compound	functional	Rh z-coordinate relative to the top atoms of the clean slab (positive towards vacuum) [Å]	Rh displacement from the ideal lattice site [Å]	d_min(Rh–Ru) [Å]	Bader charge on Rh [e]	max. host atom displacement [Å]
Rh in place of one Ru atom 3.9 Å below the stepped Ru(10-15) surface	rev-vdW-DF2	-3.88	0.00	2.65	-0.20	0.02